First-principles data

ZnTe (F-43m) with I on 6.25% of the Te sites (1.1×10²¹ cm⁻³), periodic array of neutral dopants, at the undoped r2SCAN+rVV10 lattice, no spin-orbit coupling by r2SCAN (remark: not checked against measurements) => M_rms·V_cell for dopant scattering of electrons (q = 1.03 Å⁻¹, states 0.39 eV from Ec) 27 eV Å³
InAs (F-43m) with Zr replacing 3.12% of the In atoms (5.6×10²⁰ cm⁻³), periodic array of neutral dopants, at the undoped r2SCAN+rVV10 lattice, site symmetry 222, no spin-orbit coupling by r2SCAN (remark: not checked against measurements; another form is close in energy, and other methods may prefer it; dopant states pin the Fermi level, so the carrier count is an estimate) => M_rms·V_cell for dopant scattering of electrons (q = 0.90 Å⁻¹, states 1.27 eV from Ec) 120 eV Å³
MgZnO2 in space group Pmc2₁ doped to 1.3×10²¹ cm⁻³ with F on the O sublattice (3.12% of sites), ordered alloy, periodic array of neutral dopants, site beside 2 Mg and 2 Zn, at the undoped r2SCAN lattice, site symmetry m, no spin-orbit coupling by r2SCAN (remark: not checked against measurements; another form is close in energy, and other methods may prefer it) => M_rms·V_cell for dopant scattering of electrons (q = 0.74 Å⁻¹, states 1.26 eV from Ec) 39 eV Å³
Nb-substituted cubic SrTiO3 (Pm-3m) ([Nb] = 1.0×10²¹ cm⁻³, 6.25% of Ti sites), periodic charge-neutral doping, pristine r2SCAN lattice constants, SOC not included by LAK on r2SCAN geometries (remark: not checked against measurements; forms that distort the whole host were lower) => M_rms·V_cell for dopant scattering of electrons (q = 0.80 Å⁻¹, states 0.09 eV from Ec) 25 eV Å³
I-doped In2O3 (Ia-3, 4.8×10²⁰ cm⁻³, 1.04% of O sites substituted), periodic charge-neutral doping, pristine r2SCAN lattice constants, SOC not included by TASK on r2SCAN geometries (remark: not checked against measurements) => M_rms·V_cell for dopant scattering of electrons (q = 0.54 Å⁻¹, states 0.99 eV from Ec) 39 eV Å³
ZnSe (F-43m) with Br on 6.25% of the Se sites (1.4×10²¹ cm⁻³), periodic array of neutral dopants, at the undoped r2SCAN lattice, no spin-orbit coupling by HSE06 on r2SCAN geometries (remark: not checked against measurements) => M_rms·V_cell for dopant scattering of electrons (q = 1.11 Å⁻¹, states 1.25 eV from Ec) 27 eV Å³
crystalline GaSb (F-43m) containing 6.25 Se_Sb impurities per hundred Sb sites (1.1×10²¹ cm⁻³), neutral dopants in a periodic supercell, lattice constants fixed at the undoped r2SCAN+rVV10 values, without SOC by TASK on r2SCAN geometries (remark: not checked against measurements) => M_rms·V_cell for dopant scattering of electrons (q = 1.03 Å⁻¹, states 0.17 eV from Ec) 94 eV Å³
Zn2SnO4 (P4122) containing 7.7×10²⁰ cm⁻³ substitutional Ta on Sn sites (6.25% site fraction), periodic charge-neutral doping, pristine r2SCAN lattice constants, SOC not included by r2SCAN (remark: not checked against measurements) => M_rms·V_cell for dopant scattering of electrons (q = 0.63 Å⁻¹, states 1.11 eV from Ec) 33 eV Å³
ZnO:Bi (P6₃mc) with [Bi] = 5.9×10²⁰ cm⁻³ (1.39% of Zn sites), periodic charge-neutral doping, pristine r2SCAN lattice constants, SOC not included by r2SCAN (remark: not checked against measurements) => M_rms·V_cell for dopant scattering of electrons (q = 0.40 Å⁻¹, states 0.54 eV from Ec) 160 eV Å³
B-doped InGaZnO4 (R3m, 25% of Zn sites substituted, 3.1×10²¹ cm⁻³), Ga and Zn on separate crystal planes, periodically arranged neutral dopants, cell fixed to the undoped r2SCAN one, site point group m, spin-orbit interaction omitted by r2SCAN (remark: not checked against measurements; the host is distorted throughout the cell; another form is close in energy, and other methods may prefer it) => M_rms·V_cell for dopant scattering of electrons (q = 1.12 Å⁻¹, states 2.69 eV from Ec) 54 eV Å³
Cl-substituted cubic SrTiO3 (Pm-3m) ([Cl] = 2.1×10²¹ cm⁻³, 4.17% of O sites), periodic charge-neutral doping, pristine r2SCAN lattice constants, SOC not included by HSE06 on r2SCAN geometries (remark: not checked against measurements; forms that distort the whole host were lower) => M_rms·V_cell for dopant scattering of electrons (q = 0.80 Å⁻¹, states 0.09 eV from Ec) 51 eV Å³
Al-substituted cubic ZnS (F-43m) ([Al] = 1.6×10²¹ cm⁻³, 6.25% of Zn sites), periodic charge-neutral doping, pristine r2SCAN lattice constants, SOC not included by TASK on r2SCAN geometries (remark: not checked against measurements) => M_rms·V_cell for dopant scattering of electrons (q = 1.17 Å⁻¹, states 1.21 eV from Ec) 16 eV Å³
Cl-doped In2O3 (Ia-3, 4.8×10²⁰ cm⁻³, 1.04% of O sites substituted), periodic charge-neutral doping, pristine r2SCAN lattice constants, SOC not included by r2SCAN (remark: not checked against measurements) => M_rms·V_cell for dopant scattering of electrons (q = 0.54 Å⁻¹, states 0.99 eV from Ec) 15 eV Å³
Sb-substituted cubic SrTiO3 (Pm-3m) ([Sb] = 1.0×10²¹ cm⁻³, 6.25% of Ti sites), periodic charge-neutral doping, pristine r2SCAN lattice constants, SOC not included by HSE06 on r2SCAN geometries (remark: not checked against measurements; forms that distort the whole host were lower) => M_rms·V_cell for dopant scattering of electrons (q = 0.80 Å⁻¹, states 0.09 eV from Ec) 57 eV Å³
InP (F-43m) with Tl on 3.12% of the In sites (6.1×10²⁰ cm⁻³), periodic array of neutral dopants, at the undoped r2SCAN+rVV10 lattice, no spin-orbit coupling by r2SCAN (remark: not checked against measurements) => M_rms·V_cell for dopant scattering of electrons (q = 0.93 Å⁻¹, states 0.90 eV from Ec) 75 eV Å³
2H-MoTe2 (P63/mmc) with Re on 2% of the Mo sites (2.6×10²⁰ cm⁻³), bulk layered crystal, periodic array of neutral dopants, at the undoped r2SCAN+rVV10 lattice, site symmetry mm2, no spin-orbit coupling by TASK on r2SCAN+rVV10 geometries (remark: not checked against measurements; another form is close in energy, and other methods may prefer it) => M_rms·V_cell for dopant scattering of electrons (q = 0.71 Å⁻¹, states 0.00 eV from Ec) 30 eV Å³
GaAs (F-43m) with P on 3.12% of the As sites (6.9×10²⁰ cm⁻³), periodic array of neutral dopants, at the undoped r2SCAN lattice, no spin-orbit coupling by r2SCAN (remark: not checked against measurements) => M_rms·V_cell for dopant scattering of electrons (q = 0.96 Å⁻¹, states 0.42 eV from Ec) 12 eV Å³
MgZnO2 (Pmc21) with In on 6.25% of the Zn sites (1.3×10²¹ cm⁻³), ordered alloy, periodic array of neutral dopants, at the undoped r2SCAN lattice, no spin-orbit coupling by LAK on r2SCAN geometries (remark: not checked against measurements) => M_rms·V_cell for dopant scattering of electrons (q = 0.74 Å⁻¹, states 1.26 eV from Ec) 170 eV Å³
GaN:Bi (P6₃mc) with [Bi] = 6.1×10²⁰ cm⁻³ (1.39% of N sites), periodic charge-neutral doping, pristine r2SCAN lattice constants, SOC not included by TASK on r2SCAN geometries (remark: not checked against measurements) => M_rms·V_cell for dopant scattering of electrons (q = 0.40 Å⁻¹, states 0.65 eV from Ec) 72 eV Å³